First-principles data

V2CTe2 (R-3m) was studied in r²SCAN+rVV10, where its volume-normalised absorption cross-section of a small spherical particle in water over 400–700 nm equals 11 μm²/μm³ and its volume-normalised absorption cross-section of a small spherical particle in water over 700–1350 nm equals 4.6 μm²/μm³.